First-principles data

| compound | symmetry | functional | Bi 6s orbital occupancy per atom | occupied Bi 6s band centre relative to EF [eV] | Bi 6p orbital occupancy per atom | occupied Bi 6p band centre relative to EF [eV] | S 3p orbital occupancy per atom | occupied S 3p band centre relative to EF [eV] |
|---|---|---|---|---|---|---|---|---|
| Ca2BiS | #166 | r2SCAN+rVV10 | 1.9 | -10.56 | 4.4 | -1.90 | 5.4 | -4.01 |